Computed values

With RPBE//r²SCAN+rVV10, we obtain for the reaction C8H17S* → C8H17* + S* at a full inhibitor layer of 1-octanethiol (bound by OctSH → C8H17S* + ½ H2; 6.1 per nm²) on clean Cu(111) surface (1.48 nm² periodic slab model) (remark: r2SCAN+rVV10 missed its lab check on layers' densities and losses) an activation energy of 1.58 eV.